When ZnCuTe₂ (space group I4̄2d, #122) is calculated with r2SCAN+rVV10, the ΔE_f is -0.25 eV atom⁻¹.
When sulfur (space group Pbcn, #60) is calculated with r2SCAN+D4, the net magnetization is 0.00 μB/atom.